First-principles data

hexagonal ScZrSnC (space group P6$_{3}$mc, No. 186) by PBEsol + SOC → ρ(300 K) 15.0 μΩ·cm